Calculated properties

crystal	system	functional	remark	result
gas-phase dissociative ionization e⁻ + Mg(allyl)2 → Mg(allyl) + allyl⁺ + 2 e⁻	-	r2SCAN-D4//ωB97X-D3(BJ)	not checked against measurements	thermochemical threshold energy at 0 K 10.31 eV
rutile TiO2 with 2 Al for Ti and 1 O vacancy in 8 formula units	one quasi-random cell, stress-free, space group Cm, the ideal rutile cell's axes a ≤ b	DFT-LDA	the same calculation in r2SCAN+rVV10 missed its lab check; undoped rutile TiO2 comes out much too soft	soft-mode frequency along a 90 cm-1; soft-mode frequency along b 90 cm-1; soft-mode frequency along c 190 cm-1; soft-mode share of the ionic permittivity along a 0.12; soft-mode share of the ionic permittivity along b 0.12; soft-mode share of the ionic permittivity along c 0.14
amorphous InGaZnO4 (cooled at 270 K/ps)	Zn atom (neighbours O at 1.88, 1.95 and 2.05 Å; H at 1.75 Å; nearest metal Zn at 2.62 Å; 1.75 Å from the defect) at an O vacancy holding two H (charge 0; as two H on metals; the missing O was bonded to 1 In, 1 Ga and 2 Zn; nearest metals Ga at 1.8 Å, Zn at 2.0 Å, In at 2.2 Å, Zn at 2.3 Å and In at 3.6 Å)	LAK on r2SCAN geometries	such values missed their lab check; a learned potential made the glass	quadrupole coupling C_Q of ⁶⁷Zn 23.1 MHz; field-gradient asymmetry η 0.78
the gas-phase reaction GaH2(SMe) → GaH + MeSH	-	transition-state theory on r2SCAN-D4//PBE0-D3(BJ)	not checked against measurements	log10 of the high-pressure rate constant in s⁻¹ (200 °C) -9.4; log10 of the high-pressure rate constant in s⁻¹ (300 °C) -5.4; log10 of the high-pressure rate constant in s⁻¹ (400 °C) -2.6
anatase-phase TiO₂ with 1 Mg substituted for Ti and 1 O atom removed in a cell of 16 formula units	lowest arrangement found, stress-free, space group Pm, the ideal anatase cell's axes a ≤ b, single domain at 0 K and fixed strain	r2SCAN+rVV10 with PBEsol's Born charges and ε∞	this method missed its lab check; the cell is polar, so this may be a frozen ferroelectric's response	permittivity between fields of ±1 MV/cm (along b) 53.3; polarization induced by 1 MV/cm (along b, in the stiffer sense) 4.60 μC/cm²; energy density stored at 1 MV/cm (along b, in the stiffer sense) 2.26 J/cm³; polarization induced by 1 MV/cm (along b, in the softer sense) 4.66 μC/cm²; energy density stored at 1 MV/cm (along b, in the softer sense) 2.31 J/cm³
reaction 32 Mo(s) + Mo(acac)3(g) → 15 Mo2C(s) + 3 MoO2(s) + 21/2 H2(g)	acac: acetylacetonate	r2SCAN+rVV10//rev-vdW-DF2	this method missed its lab check, putting depositions too far uphill	electronic reaction energy -10.94 eV; reaction free energy with each gas at 1 bar (200 °C) -18.20 eV; reaction free energy with each gas at 1 bar (300 °C) -19.13 eV; reaction free energy with each gas at 1 bar (400 °C) -20.11 eV
reaction 2 Ni(tmeda)Cl2(g) + 4 SiHCl3(g) → Ni2Si(s) + 2 tmeda(g) + 3 SiCl4(g) + 4 HCl(g)	tmeda: tetramethylethylenediamine	ωB97M(2) with measured sublimation enthalpies and rev-vdW-DF2's formation energy of the solid	the same calculation in ωB97M-V missed its lab check	reaction enthalpy at 298 K 1.23 eV
the gas-phase reaction MoOCl4 + Si(NH2)(OSiH3)3 → Mo(NHSi(OSiH3)3)(OH)Cl4	second reactant: a molecular model of an amino group on oxide; surface modeled: silicon oxynitride	transition-state theory with Eckart tunneling on PBE0-D3(BJ)//ωB97X-D3(BJ) (ωB97X-V for some structures)	not checked against measurements	log10 of the rate constant in cm³ molecule⁻¹ s⁻¹ (100 °C, high-pressure limit) -33.8; log10 of the rate constant in cm³ molecule⁻¹ s⁻¹ (200 °C, high-pressure limit) -30.3; log10 of the rate constant in cm³ molecule⁻¹ s⁻¹ (300 °C, high-pressure limit) -28.0; log10 of the rate constant in cm³ molecule⁻¹ s⁻¹ (400 °C, high-pressure limit) -26.3
OH-terminated α-cristobalite SiO₂(101) bearing 4.9 single Si–OH groups per square nanometer	N atom (in Cl3H3MoN2; bonded to H, N and Mo) of the adsorbed product of the step O-MoCl4* + N2H4 → O-MoCl3(NHNH2)* + HCl (earlier: MoCl5 binds at O-H and loses Cl as HCl), coverage 0.61 × 10¹⁴ cm⁻²	PBEsol ΔSCF on r2SCAN+rVV10 geometries	its lab check passed, but had no case like this; the product may have lower forms	core-level N 1s binding energy (from the vacuum level of the adsorbate-free surface, calibrated to one measured line) 405.78 eV
clean Si(001)-(2×1) under −3.0% biaxial strain	reaction GeH4(g) → GeH3* + H* (dissociative adsorption) at the two atoms of one dimer (bare Si and bare Si), slab model with a 2.22 nm² lateral cell	transition-state theory on rev-vdW-DF2//r2SCAN+rVV10	r2SCAN+rVV10 missed its lab check on barriers	log10 of the rate of crossing the barrier in s⁻¹ (from the gas at 1 Torr, per free site, 400 °C) 2.3; log10 of the rate of crossing the barrier in s⁻¹ (from the gas at 1 Torr, per free site, 600 °C) 2.5; log10 of the rate of crossing the barrier in s⁻¹ (from the gas at 1 Torr, per free site, 800 °C) 2.7; log10 of the rate of crossing the barrier in s⁻¹ (from the gas at 1 Torr, per free site, 1000 °C) 2.8; log10 of the rate constant of crossing the barrier in s⁻¹ (from the adsorbed state, 400 °C) 9.1; log10 of the rate constant of crossing the barrier in s⁻¹ (from the adsorbed state, 600 °C) 9.8
the Rh adatom on Rh-terminated Pnma Rh2Si(100)	ideal cut, lowest-energy termination	r²SCAN	not checked against measurements	Vineyard attempt frequency (along [010]) 5.4 THz; magnitude of the saddle's imaginary frequency (along [010]) 1.4 THz
amorphous phase of In-Ga-Zn-O with 4:2:3 cation stoichiometry	O atom (bonded to 2 In, 1 Ga and 1 Zn; 3.15 Å from the defect) at interstitial H (charge -1; as a hydroxyl; nearest metals In at 2.3 Å, Zn at 2.5 Å, In at 2.6 Å, Zn at 2.8 Å and In at 2.9 Å)	HSE06 on r2SCAN geometries	such values missed their lab check; a learned potential made the glass; metals trap two of the electrons, and in HSE06 such forms are almost never as stable as charge +1; includes a lasting rearrangement of the glass	quadrupole coupling C_Q of ¹⁷O 2.49 MHz